Simulation summary

HfZr (P-6m2), at 4.5 GPa by DFT-r2SCAN -> DOS near E$_F$ (about ±0.2 eV) 0.740 states/eV per atom
HfWN2 (C2/m) by DFT-PBEsol -> formation energy from the elements -1.02 eV atom⁻¹
ordered Sc$_{0.8}$Al$_{0.2}$N (Immm, no. 71), +3% equibiaxial strain in (001) by DFT-r2SCAN -> E(ε) − E(0) 29.38 meV atom⁻¹, mean in-plane stress σ$_∥$ (positive = tensile) 13.87 GPa
K$_3$TaNb$_2$O$_9$ (Cm, no. 8), +2% equibiaxial strain in (100) by HSE06@PBE -> calculated E$_g$ 3.88 eV
ordered W$_{0.5}$Mo$_{0.5}$S$_{0.75}$Se$_{1.25}$ (P3m1, no. 156), -0.8% equibiaxial strain in (0001) by GLLB-SC -> calculated E$_g$ 0.88 eV
ordered Hf$_{1.5}$Zr$_{1.5}$CN (Pm, no. 6), +1.6% equibiaxial strain in (010) by DFT-r2SCAN -> DOS near E$_F$ (about ±0.2 eV) 0.535 states/eV per atom, E(ε) − E(0) 9.654 meV atom⁻¹, mean in-plane stress σ$_∥$ (positive = tensile) 6.436 GPa
tetragonal PbTiO$_3$ (P4mm, no. 99), +2% equibiaxial strain in (001) by GW (G₀W₀@LDA) -> calculated lowest direct band-gap energy E$_{dir}$ 4.319 eV
ordered Hf$_{0.25}$Zr$_{0.5}$Ti$_{0.25}$O$_2$ (Pm, no. 6), under +2.4% shear between [010] and [100] by DFT-PBE -> calculated E$_g$ 2.32 eV
Sr2Pb2O3S (Fmm2), -0.8% biaxial strain in the (001) plane by rev-vdW-DF2 -> maximum distance from S to its first-shell neighbors 2.871 Å, out-of-plane strain normal to (001) 1.347 %
Mn2V2GeSi (P4mm) by DFT-PBE (remark: not the ground state) -> magnetization M 0.50 μ_B/atom
Cu$_2$H$_2$OS (Pm, no. 6), +1.6% equibiaxial strain in (001) by MACE-MPA-0 (machine-learned potential) -> lowest zone-center optical phonon frequency (negative if imaginary) 82.70 1/cm
Mn$_2$Fe$_2$N (Cmmm, no. 65) by PET-OMat-S (machine-learned potential) (remark: without LO-TO splitting) -> ω$_{max}$(Γ) 643 1/cm